Simulation summary

r2SCAN predicts that the (110) surface of ScTiN2 [P4/mmm] has a surface energy of 1.30 J/m².
r²SCAN+rVV10 gives the (210) face of double perovskite Ba$_{2}$YBiO$_{6}$ [Fm$\bar{3}$m] a surface energy of 1.43 J/m².
r2SCAN predicts that the (100) face of tetragonal Ti$_{5}$Ga$_{3}$ [I4/mcm] has a surface energy of 2.18 J/m².
r²SCAN+rVV10 gives the (131) surface of Ac3InS6 [Cmc21] a surface energy of 0.73 J/m².
r2SCAN gives the (100) face of orthorhombic Hf$_{2}$AlSi [Amm2] a surface energy of 2.03 J/m².
r2SCAN gives the (100) surface of MgPd2In3 [Fd-3m] a surface energy of 0.72 J/m².
r²SCAN+rVV10 predicts that the (130) face of orthorhombic ordered BiTe$_{0.5}$Se$_{2.5}$ [Cmcm] has a surface energy of 0.21 J/m².
r2SCAN predicts that the (010) face of alpha-LaB$_{3}$O$_{6}$ has a surface energy of 0.62 J/m².
r2SCAN gives the (012) face of orthorhombic Hf$_{8}$RuTe$_{6}$ [Pmmn] a surface energy of 0.73 J/m².
r2SCAN gives the (111) face of orthorhombic Sc$_{12}$Cu$_{5}$In [Immm] a surface energy of 1.42 J/m².
r2SCAN predicts that the (061) face of orthorhombic HoGeSi [Cmcm] has a surface energy of 0.86 J/m².
r2SCAN predicts that the (110) face of tetragonal ZnGa$_{2}$GeN$_{4}$ [I$\bar{4}$2m] has a surface energy of 1.99 J/m².